DFT results

magnesium sulfide (R3m) by HSE06+D3 → formation energy -1.60 eV/atom; vs measured: MgS (Fm-3m): formation enthalpy -79.4 kcal/mol, or -1.72 eV/atom (298 K)
ZrCoGa2Al3 (Cmmm), (112) surface, no spin by r²SCAN → E_surf 1.49 J m⁻²
BaPdPtIn2 (P4/nmm) by r²SCAN → formation energy -0.76 eV/atom
PbBe4Hf4Te4 (C2/m) by r²SCAN+rVV10 → mass density 8.86 g/cm3, formation energy with respect to competing phases 100 meV per atom, cohesive energy per atom 4.77 eV/atom, DOS at the Fermi level 0.26 per eV per atom
hafnium titanate (P2/c), (120) surface plane by r²SCAN → E_surf 1.36 J m⁻²
neptunium sesquitelluride (R-3m) by r²SCAN+rVV10 → bulk modulus B_0 25 GPa
AuAlTe2 (I-42d) by r²SCAN → shear modulus 21 GPa, E-modulus 55 GPa
Ca2MnSnO6 (P21/c), (010) surface plane, on: anion by r²SCAN+U → energy of adsorption E_ad of H bound to an anion -2.11 eV
SiOS3 (I-4), N on O's site by the study of a defect (r²SCAN+rVV10, along one configuration coordinate) → room-temperature spectral width of the acceptor emission 0.37 eV, defect electron-phonon coupling strength (Huang-Rhys S) 4.8
CaPt (P63/mmc) by r²SCAN → formation energy -0.97 eV/atom
MoCoGe (F-43m) by r²SCAN → highest magnetic moment on any atom 0.54 μB, μ_0M 0.26 T, abs(P(E_F)) 95 %, energy by which FM order is favored over the best competing order 26 meV per magnetic atom
IrSiS (P21/c) by HSE → computed energy band gap 1.81 eV
Sc2HfTiIr4 (Immm), (101) surface, sites: 2 by RPA, on RPBE's structures → RPA adsorption energy of CO -1.39 eV
stibnite (antimony trisulfide) by HSE → computed energy band gap 1.82 eV; vs measured: band gap 1.62 eV
Be2AlSbTe2 (Cmc21), (310) surface plane by r²SCAN+rVV10 → E_surf 0.57 J m⁻²
NbMnCo (Imma) by r²SCAN → formation energy -0.08 eV/atom